Calculated properties

We ran HSE06 on Hf3ZrBi2P2 in P3m1 and found that its density of states within about 0.2 eV of the Fermi level is 0.188 states/eV per atom.

When Cu3AsSe4 in P-43m is calculated with r2SCAN, the density of states within about 0.2 eV of the Fermi level is 0.372 states/eV per atom.

When LaNd2SnO in P4/mmm (+1% isotropic strain within the (001) plane) is calculated with PBEsol (remark: doubtful: the cells may be in different spin or electronic states, so their differences needn't come from the stated change), the density of states within about 0.2 eV of the Fermi level is 3.401 states/eV per atom, the spin polarisation near the Fermi level is 87.78 %, the largest spin moment on one atom is 3.287 μB and the energy relative to the unstrained cell is 2.208 meV/atom.

When IrAg2CuAl4 in P3m1 (+1.5% isotropic strain within the (0001) plane) is calculated with vdW-DF-cx, the density of states within about 0.2 eV of the Fermi level is 0.239 states/eV per atom.

When Cu2GeS3 in Imm2 (at 2.5 GPa) is calculated with r2SCAN-L, the density of states within about 0.2 eV of the Fermi level is 0.064 states/eV per atom.

We ran PBEsol on Ba4CoAu in C2/m (remark: doubtful: the average over energy may be far from the value at the Fermi level itself, and can even change the other way) and found that its density of states within about 0.2 eV of the Fermi level is 0.628 states/eV per atom.

We ran WC on Mn2N in P-31m (spins 120° order) and found that its density of states within about 0.2 eV of the Fermi level is 0.923 states/eV per atom and its largest spin moment on one atom is 2.227 μB. In the lab, Mn2N (orthorhombic, Pbcn) shows an ordered moment of 1.6 μB (for Mn, 120 K).

We ran MN12-SX on Cu4GeSb3 in Pm-3m (remark: doubtful) and found that its density of states within about 0.2 eV of the Fermi level is 0.357 states/eV per atom.

We ran OFR2 on CoAu3Al4 in P-3m1 and found that its density of states within about 0.2 eV of the Fermi level is 0.504 states/eV per atom.

When Sc2CoRh3Sn2 in Fmmm (uniaxial strain ε = -1.5% along [100]) is calculated with r2SCAN, the density of states within about 0.2 eV of the Fermi level is 0.662 states/eV per atom, the energy relative to the unstrained cell is 1.240 meV/atom and the uniaxial stress, positive in tension is -1.337 GPa.

When TiNi2Pd2Cu3 in P4mm is calculated with PBEsol+SOC, the density of states within about 0.2 eV of the Fermi level is 0.317 states/eV per atom.

We ran AM05 on Ir2NiCuAl4 in Amm2 and found that its density of states within about 0.2 eV of the Fermi level is 0.311 states/eV per atom.

We ran TASK on Ta5Mo in Cmmm (at a pressure of 16 GPa) and found that its density of states within about 0.2 eV of the Fermi level is 0.944 states/eV per atom.

We ran HSE06 on Ti3Sn in Pm-3m (+1.2% biaxial strain in the (110) plane) and found that its density of states within about 0.2 eV of the Fermi level is 0.848 states/eV per atom, its mean Fermi velocity is 2.246 10⁵ m/s, its energy relative to the unstrained cell is 4.264 meV/atom and its mean in-plane stress, positive in tension is 3.035 GPa.

When In3GaTe3Se in Cm (uniaxial strain ε = -0.75% along [010]) is calculated with LDA, the density of states within about 0.2 eV of the Fermi level is 0.419 states/eV per atom.

We ran r2SCAN on HfTa2C in Cmmm (uniaxial strain ε = +1% along [100]) and found that its density of states within about 0.2 eV of the Fermi level is 0.482 states/eV per atom, its mean Fermi velocity is 4.654 10⁵ m/s, its energy relative to the unstrained cell is 1.481 meV/atom and its uniaxial stress, positive in tension is 3.061 GPa.